Computed values

Task: estimate the PBE+D3(BJ) result for NdLaBr4 in C2/m, No. 12.
Answer: calculated band gap 0.0 eV

Task: estimate the RPBE result for ordered Ta0.5Nb0.5P in Pc, No. 7.
Answer: calculated band gap 0.0 eV

Task: estimate the DFT (PBEsol) result for rocksalt LiCl in Fm-3m, No. 225.
Answer: calculated band gap 6.3 eV
In experiments on LiCl (Fm-3m), the band gap is 9.4 eV (rock salt, mostly low-temperature values).

Task: estimate the DFT (PBE) result for Na2PS3(110) in C2/m, No. 12 (16.7-Å-thick slab).
Answer: calculated band gap 2.8 eV

Q: What does DFT (PBE) give for ordered Ge0.5Si0.5C(110) in I-42d, No. 122 (6.4 Å thick hydrogen-passivated film)?
A: The calculated band gap is 2.6 eV.

Q: What does DFT (PBE) give for the (010) surface of MnCoP in Pnma (6.9 Å film)?
A: The calculated band gap is 0.0 eV.

Task: estimate the DFT (r2SCAN) result for an isolated sheet of MgSbSe3.
Answer: calculated band gap 1.4 eV

Q: What does revPBE give for Cu4Zn(110) in I4/m, No. 87 (4.1-Å-thick slab)?
A: The calculated band gap is 0.0 eV.